Calculated properties

1. W₄SiO₁₂ (C2/c), temperature: 300: DFT-HSE06 4ph share of the total scattering rate of heat-carrying phonons at room temperature (HSE06 phonon BTE) 17.7 %, HSE06 BTE mean free path Λ_50 at 50% thermal conductivity accumulation at room temperature 28.8 nm
2. CuPdO₂ (I4₁22), temperature: 300: DFT-HSE06 4ph share of the total scattering rate of heat-carrying phonons at room temperature (HSE06 phonon BTE) 8.1 %, HSE06 BTE mean free path Λ_50 at 50% thermal conductivity accumulation at room temperature 229.7 nm, HSE06 gain in phonon thermal conductivity at room temperature on removing isotope scattering 6.8 %
3. Cs4FeRuO6 (C2), temperature: 300: DFT-HSE06 4ph share of the total scattering rate of heat-carrying phonons at room temperature (HSE06 phonon BTE) 22.8 %, HSE06 BTE mean free path Λ_50 at 50% thermal conductivity accumulation at room temperature 1.3 nm
4. PbBiMnO₄ (P2₁/c), temperature: 300: DFT-HSE06 4ph share of the total scattering rate of heat-carrying phonons at room temperature (HSE06 phonon BTE) 21.6 %, HSE06 BTE mean free path Λ_50 at 50% thermal conductivity accumulation at room temperature 2.0 nm
5. BaMgMn2O6 (P-31m), temperature: 300: DFT-HSE06 4ph share of the total scattering rate of heat-carrying phonons at room temperature (HSE06 phonon BTE) 9.1 %, HSE06 BTE mean free path Λ_50 at 50% thermal conductivity accumulation at room temperature 17.5 nm
6. barium monoferrite (BaFe₂O₄) (P2₁), temperature: 300: DFT-HSE06 4ph share of the total scattering rate of heat-carrying phonons at room temperature (HSE06 phonon BTE) 16.6 %, HSE06 BTE mean free path Λ_50 at 50% thermal conductivity accumulation at room temperature 21.4 nm